Relaxed structures from a DFT study of interstitial Zn near the interface of amorphous SiO2 on amorphous InGaZnO4 (model 2)

They can include metastable forms and reference structures, such as a clean host or a free molecule. Learned potentials proposed many of the starting structures, and made any amorphous part.

A periodic cell (Ga20In20O150Si35Zn21, charge +1, net moment 1 μB), relaxed in HSE06:
246
Lattice="11 0 0 0 11 0 0 0 26.7144" pbc="T T T"
In 0.016 9.04 0.048
O 6.962 1.426 0.138
In 8.381 5.719 0.061
O 3.545 9.071 0.115
Zn 9.022 1.147 0.188
O 7.231 3.922 0.531
Zn 10.727 3.507 0.602
O 6.743 6.889 0.727
Zn 5.877 0.11 0.907
O 6.817 9.45 0.905
O 9.76 10.547 0.958
Ga 2.558 10.537 1.082
Zn 2.705 7.584 1.214
O 9.795 7.836 1.308
O 9.519 2.394 1.744
Zn 2.351 2.579 1.717
O 3.996 6.268 1.704
O 4.24 0.034 1.787
O 1.479 9.186 1.796
O 0.995 4.084 2.024
O 1.641 0.863 2.139
O 9.076 5.332 2.06
In 8.531 9.222 2.225
Zn 10.752 6.536 2.309
Zn 10.577 0.746 2.4
In 7.917 3.443 2.567
In 5.764 6.664 2.577
O 1.522 6.841 2.943
O 3.502 3.341 3
In 2.877 5.273 3.182
O 6.624 2.035 3.367
O 7.49 7.655 3.438
Ga 4.572 10.282 3.465
O 8.962 10.803 3.502
O 6.781 5.087 3.642
Ga 1.655 8.603 3.614
O 3.551 8.773 3.713
In 0.096 3.615 3.819
Ga 8.517 6 3.791
O 6.367 10.207 3.774
Zn 4.828 2.406 4.015
Zn 1.925 0.819 4.22
O 0.169 1.642 4.228
Ga 7.414 0.664 4.33
O 9.167 4.058 4.368
O 4.464 6.275 4.413
O 10.096 6.715 4.395
O 3.868 0.638 4.492
O 0.941 10.011 4.609
Zn 10.099 0.106 5.128
O 1.556 4.651 5.089
Zn 6.893 8.696 5.103
Ga 5.755 5.164 5.316
Ga 3.738 7.733 5.436
O 1.81 7.797 5.545
O 8.597 1.327 5.615
O 4.59 3.672 5.587
O 5.027 9.035 5.968
Ga 2.793 3.611 6.105
In 0.284 6.352 6.067
O 6.657 6.757 6.133
O 8.322 9.576 6.093
O 6.123 1.002 6.315
O 2.378 1.804 6.273
In 8.995 3.235 6.352
O 7.051 4.249 6.416
In 4.285 0.104 6.522
Ga 1.122 9.487 6.452
O 10.998 10.963 6.908
O 3.971 6.704 7.028
O 9.572 5.325 7.063
Zn 7.807 0.384 7.247
Zn 6.136 2.723 7.296
O 10.856 3.001 7.317
Ga 7.759 5.82 7.294
O 2.7 9.916 7.29
Ga 0.888 1.491 7.367
Zn 5.551 7.774 7.484
O 10.908 8.333 7.466
Ga 9.1 8.873 7.55
O 2.839 4.086 7.874
O 8.036 2.286 8.104
O 1.107 6.107 8.16
Ga 2.995 5.901 8.318
O 8.297 7.418 8.342
Zn 10.948 4.523 8.495
O 4.387 0.66 8.651
O 8.386 10.134 8.766
Zn 3.313 2.492 8.899
O 7.128 5.358 9.044
O 5.445 8.793 9.042
O 1.614 1.468 9.062
O 5.426 3.08 9.073
Ga 0.678 7.791 9.227
In 3.561 9.745 9.185
O 2.578 7.805 9.617
Ga 8.58 2.704 9.776
O 4.164 5.774 9.785
Ga 8.686 6.205 9.773
Ga 5.649 4.687 9.924
O 9.442 4.407 10.02
Zn 9.842 10.581 10.005
O 0.433 9.487 10.107
O 9.916 1.511 10.168
In 7.083 9.018 10.233
O 10.423 6.891 10.287
In 5.265 1.392 10.464
Ga 0.635 2.015 10.485
O 1.002 3.854 10.694
O 3.665 2.69 10.918
O 7.378 2.162 11.119
Ga 3.674 7.109 11.097
O 3.448 10.581 11.095
O 7.96 7.189 11.17
O 6.096 10.65 11.315
Zn 10.728 5.12 11.46
O 8.725 9.753 11.514
Ga 2.595 3.944 11.629
O 6.006 4.777 11.771
O 5.304 7.865 11.779
In 1.537 10.089 11.772
O 0.886 1.088 12.02
O 3.053 5.681 12.199
In 9.704 7.97 12.313
In 7.685 0.417 12.401
O 2.73 8.313 12.401
Zn 7.022 3.38 12.714
In 6.715 6.516 12.703
In 4.485 9.625 12.653
O 10.904 6.31 12.904
Zn 1.704 6.866 13.233
O 0.18 9.195 13.262
O 6.17 1.795 13.448
O 2.295 3.572 13.425
O 8.28 4.511 13.634
In 4.267 4.514 13.807
O 8.185 7.535 13.844
In 1.19 1.768 13.937
O 2.126 10.757 13.953
O 8.722 0.434 14.08
O 10.598 3.237 14.07
O 5.362 10.492 14.238
O 5.43 6.26 14.352
Si 0.939 9.843 14.557
Si 5.501 1.016 14.716
Si 9.265 3.866 14.741
Zn 1.006 4.518 14.996
O 4.041 1.68 15.092
O 2.014 6.226 15.179
O 10.978 10.961 15.26
Si 8.078 7.952 15.412
Si 9.351 10.774 15.37
O 3.87 8.069 15.453
Si 5.248 7.247 15.639
O 1.34 8.721 15.623
O 9.05 9.209 15.586
O 8.364 2.917 15.686
O 6.509 8.236 15.728
O 1.694 2.769 15.754
O 10.038 4.905 15.849
Si 2.411 7.581 16.01
O 6.395 1.21 16.06
Si 3.226 2.539 16.188
O 4.013 4.002 16.228
O 8.501 6.836 16.487
Si 7.815 1.728 16.636
O 8.883 0.53 16.701
O 5.096 6.307 16.935
Si 9.425 5.712 17.159
Si 4.743 4.83 17.451
O 3.168 1.866 17.627
O 2.513 7.492 17.602
O 6.079 4.104 17.877
O 8.582 4.737 18.098
O 10.562 6.351 18.104
O 7.734 2.229 18.162
O 0.763 0.795 18.402
Si 7.448 3.733 18.638
O 3.719 4.841 18.67
Si 2.047 1.755 18.786
O 1.466 3.193 19.232
Si 2.592 7.929 19.16
O 9.894 9.782 19.25
O 3.003 9.469 19.392
Si 10.877 0.056 19.561
Si 10.877 6.6 19.695
O 1.163 7.556 19.785
O 2.926 1.075 19.958
O 3.681 7.074 19.967
O 7.349 3.821 20.228
Si 3.825 5.489 20.159
O 9.953 1.15 20.336
O 0.137 5.154 20.395
O 9.717 7.451 20.445
Si 2.59 10.592 20.497
Si 1.279 4.017 20.62
Si 9.315 9.014 20.602
O 0.994 10.513 20.61
O 5.265 5.286 20.779
O 2.65 4.794 21.008
O 7.728 9.075 20.958
Si 6.474 4.462 21.426
Si 9.419 0.617 21.78
O 0.994 2.911 21.76
O 9.851 10.009 21.82
O 7.801 0.562 21.885
O 3.235 10.442 21.937
Si 7.28 10.037 22.216
O 5.825 3.269 22.281
O 7.346 5.489 22.27
O 5.692 9.898 22.307
O 10.066 1.549 22.919
Si 4.424 10.602 22.994
Si 0.484 2.299 23.161
O 4.852 1.105 23.374
O 9.633 5.015 23.402
O 8.819 7.422 23.362
Si 8.273 5.9 23.519
Si 5.278 2.627 23.629
O 7.883 9.759 23.702
O 1.402 1.251 24.01
O 3.93 3.361 24.194
O 0.487 3.506 24.214
O 0.951 6.024 24.286
O 3.918 9.896 24.341
Si 8.893 8.679 24.377
Si 10.789 4.915 24.496
O 6.435 2.81 24.758
O 3.238 7.347 24.793
O 10.333 9.166 24.834
O 7.558 5.645 24.911
Si 2.073 6.389 25.389
Si 4.024 8.655 25.352
O 5.603 8.313 25.451
Si 1.214 1.289 25.635
Si 3.458 3.538 25.722
O 8.185 8.195 25.782
O 2.768 4.98 25.922
O 10.238 4.916 26.041
O 10.791 1.84 26.166
O 1.555 10.836 26.245
O 2.368 2.391 26.258
Si 6.35 2.885 26.376
Si 6.766 8.232 26.534
O 1.332 7.167 26.592
O 4.75 3.178 26.676

A periodic cell (Ga20In20O150Si35Zn21), relaxed in HSE06:
246
Lattice="11 0 0 0 11 0 0 0 26.7144" pbc="T T T"
In 8.418 5.737 0.082
In 0.041 9.068 0.059
O 3.562 9.084 0.082
Zn 9.057 1.181 0.213
O 7.002 1.447 0.181
Zn 10.77 3.529 0.625
O 7.254 3.949 0.567
O 6.753 6.9 0.718
Zn 5.918 0.123 0.933
O 6.856 9.466 0.898
O 9.794 10.579 0.977
Ga 2.592 10.55 1.076
Zn 2.729 7.594 1.199
O 9.816 7.877 1.318
Zn 2.39 2.6 1.747
O 4.023 6.285 1.696
O 4.271 0.038 1.782
O 9.55 2.428 1.753
O 1.511 9.199 1.779
O 1.032 4.091 2.046
O 1.682 0.88 2.131
O 9.11 5.366 2.069
In 8.557 9.274 2.248
Zn 10.769 6.585 2.336
Zn 10.61 0.784 2.422
In 7.962 3.477 2.607
In 5.791 6.684 2.578
O 1.556 6.869 2.924
O 3.557 3.378 3
In 2.908 5.304 3.193
O 6.66 2.089 3.41
O 7.518 7.694 3.421
Ga 4.617 10.313 3.475
O 8.981 10.878 3.512
Ga 1.694 8.624 3.605
O 6.82 5.129 3.662
O 3.591 8.802 3.688
Ga 8.545 6.04 3.81
O 6.418 10.269 3.757
In 0.138 3.649 3.862
Zn 4.867 2.462 4.052
Zn 1.974 0.84 4.211
O 0.217 1.667 4.224
Ga 7.437 0.728 4.401
O 9.207 4.109 4.389
O 4.508 6.322 4.4
O 10.126 6.774 4.383
O 3.921 0.675 4.489
O 0.982 10.041 4.579
Zn 10.104 0.141 5.135
O 1.603 4.705 5.077
Zn 6.936 8.743 5.083
Ga 5.791 5.232 5.35
Ga 3.779 7.787 5.418
O 1.851 7.828 5.529
O 4.614 3.744 5.608
O 8.652 1.421 5.662
O 5.065 9.102 5.931
O 8.379 9.622 6.036
Ga 2.829 3.678 6.104
In 0.255 6.423 6.106
O 6.718 6.83 6.126
O 2.452 1.864 6.224
O 6.177 1.074 6.332
In 9.044 3.354 6.428
Ga 1.155 9.511 6.424
In 4.331 0.173 6.536
O 7.053 4.321 6.462
O 0.041 10.993 6.868
O 4.069 6.737 6.986
O 9.574 5.406 7.061
O 10.976 3.066 7.231
Zn 7.878 0.512 7.295
Ga 0.951 1.507 7.28
Ga 7.793 5.909 7.342
O 2.74 9.954 7.252
Zn 6.182 2.791 7.382
O 10.902 8.368 7.407
Zn 5.612 7.869 7.459
Ga 9.092 8.899 7.518
O 2.783 4.187 7.891
O 1.184 6.227 8.104
O 8.068 2.422 8.164
Ga 3.078 6.071 8.327
O 8.253 7.511 8.4
Zn 0.674 4.366 8.463
O 4.419 0.713 8.658
O 8.429 10.215 8.704
O 1.699 1.453 8.956
Zn 3.331 2.597 8.972
O 5.451 8.875 9.016
O 7.229 5.348 9.072
O 5.39 3.123 9.156
Ga 0.663 7.837 9.209
In 3.549 9.812 9.174
O 2.616 7.824 9.551
O 4.267 5.845 9.765
Ga 8.582 2.771 9.882
Ga 8.771 6.164 9.893
O 9.935 1.544 10.045
Ga 5.726 4.74 9.969
O 0.549 9.588 9.992
Zn 9.901 10.615 9.961
In 7.156 9.058 10.129
Ga 0.662 2.008 10.341
O 0.974 3.844 10.318
O 10.377 7.068 10.267
In 5.176 1.386 10.553
O 9.201 4.41 10.581
O 3.535 2.769 11.02
O 7.359 2.07 11.141
Ga 3.611 7.117 11.073
O 3.463 10.664 11.088
O 7.915 7.257 11.171
O 6.1 10.615 11.308
O 8.779 9.8 11.433
Ga 2.304 4.025 11.614
O 6.121 4.786 11.819
O 5.22 7.835 11.771
In 1.527 10.125 11.767
O 0.883 1.1 11.884
O 2.824 5.74 12.062
Zn 10.309 4.683 12.201
In 9.674 8.001 12.292
O 2.69 8.379 12.357
In 7.682 0.332 12.461
In 4.492 9.613 12.595
Zn 7.181 3.349 12.666
In 6.667 6.638 12.693
O 1.01 3.828 13.001
O 10.782 6.384 12.98
Zn 1.595 6.926 13.152
O 0.161 9.213 13.232
O 6.331 1.764 13.545
O 8.694 4.164 13.581
In 4.372 4.386 13.591
In 1.045 1.801 13.819
O 8.179 7.527 13.901
O 1.954 10.879 13.967
O 5.414 10.41 14.173
O 8.432 10.797 14.216
O 5.537 6.158 14.362
O 10.202 2.227 14.513
Si 0.854 9.857 14.569
Si 5.541 0.916 14.701
O 4.056 1.539 14.949
Si 9.274 3.428 14.912
Zn 1.05 4.678 14.867
O 2.037 6.291 15.114
O 1.959 3.002 15.331
O 3.961 8.046 15.389
O 10.82 10.735 15.418
Si 8.113 7.737 15.518
Si 5.266 7.123 15.639
O 1.452 8.758 15.553
Si 9.222 10.515 15.55
O 8.062 2.925 15.857
O 10.201 4.532 15.854
Si 2.489 7.609 15.945
O 6.565 8.021 15.914
Si 3.32 2.491 16.013
O 9.041 8.954 15.981
O 6.266 1.041 16.15
O 4.347 3.708 16.332
O 8.552 6.426 16.372
Si 7.644 1.618 16.747
O 8.758 0.467 16.768
O 4.889 6.203 16.899
Si 9.557 5.429 17.125
O 2.902 1.737 17.352
Si 4.86 4.716 17.48
O 2.534 7.522 17.545
O 6.335 4.409 17.969
O 10.622 6.237 18.036
O 8.88 4.409 18.16
O 0.659 0.724 18.343
O 7.502 2.127 18.273
Si 1.962 1.676 18.64
Si 7.551 3.677 18.708
O 3.839 4.594 18.705
Si 2.625 7.848 19.118
O 1.433 3.113 19.163
O 9.88 9.704 19.251
O 3.07 9.362 19.445
Si 10.856 10.982 19.541
Si 10.905 6.516 19.634
O 2.929 1.002 19.748
O 1.186 7.478 19.735
O 3.695 6.919 19.867
Si 3.857 5.349 20.139
O 9.951 1.075 20.335
O 7.449 3.821 20.297
O 0.155 5.081 20.361
O 9.738 7.364 20.391
Si 2.62 10.571 20.427
Si 1.278 3.922 20.564
Si 9.328 8.922 20.599
O 1.023 10.468 20.553
O 5.267 5.21 20.848
O 2.654 4.678 20.97
O 7.745 8.979 20.978
Si 6.52 4.436 21.466
O 0.99 2.819 21.712
Si 9.438 0.535 21.779
O 9.878 9.926 21.812
O 7.821 0.487 21.867
O 3.275 10.585 21.877
Si 7.284 9.972 22.207
O 5.917 3.211 22.315
O 7.343 5.505 22.309
O 5.692 9.863 22.277
O 10.085 1.471 22.917
Si 4.443 10.603 22.968
Si 0.494 2.249 23.137
O 4.936 1.063 23.439
O 9.648 4.997 23.398
O 8.877 7.408 23.377
Si 8.301 5.896 23.538
Si 5.346 2.597 23.666
O 7.881 9.718 23.699
O 1.424 1.232 24.01
O 3.989 3.337 24.203
O 0.498 3.482 24.16
O 0.983 5.996 24.279
O 3.889 9.844 24.265
Si 8.921 8.673 24.385
Si 10.814 4.889 24.483
O 6.49 2.813 24.8
O 3.281 7.316 24.795
O 10.348 9.192 24.842
O 7.596 5.647 24.935
Si 4.044 8.65 25.327
Si 2.099 6.373 25.386
O 5.633 8.352 25.44
Si 1.238 1.295 25.636
Si 3.496 3.526 25.725
O 8.213 8.187 25.786
O 2.795 4.963 25.915
O 10.269 4.9 26.029
O 10.823 1.862 26.169
O 2.404 2.383 26.249
O 1.571 10.841 26.246
Si 6.386 2.901 26.416
Si 6.79 8.246 26.533
O 1.356 7.165 26.576
O 4.78 3.18 26.693
